Calculated properties

NiFeB2 (Pmn21, #31), (100) facet, 9.2 Å thin film | r2SCAN (remark: doubtful) | work function: 5.13 eV
Ag3O4 (P21/c, #14), (010) facet, 4.6 Å thin film | PBE | work function: 6.25 eV
C40 TaSi2, (0001) facet, 6.6 Å thin film | PBE | work function: 4.20 eV [expt.: TaSi2 (P6222): work function = 4.71 eV (298 K)]
MoWGe2Si2 (Cmmm, #65), (010) facet, 8.1 Å thin film | PBE | work function: 4.39 eV
Co2BaAs2 (I4/mmm, #139), (101) facet, 3.7 Å thin film | PBEsol | work function: 4.25 eV
Ta2Si (I4/mcm, #140), (101) facet, 7.7 Å thin film | LDA | work function: 4.32 eV
TiZrSi4 (F222, #22), (110) facet, 8.5 Å thin film | PBE | work function: 3.67 eV
rock-salt VC, (001) facet, 18.5 Å thin film | r2SCAN | work function: 4.26 eV [expt.: VC (Fm-3m): work function = 3.85 eV (298 K)]